DFT (r2SCAN) gives Sc2TiNi4Ge4 in Immm a ħω_p of 2.70 eV, a r.m.s. Fermi speed of 2.62 ×10⁵ m/s, a product of resistivity and mean free path of 19.8 ×10⁻¹⁶ Ω m², an ωp,min of 2.34 eV, a largest principal plasma frequency of 3.16 eV and a resistivity × MFP along the best axis of 16.3 ×10⁻¹⁶ Ω m².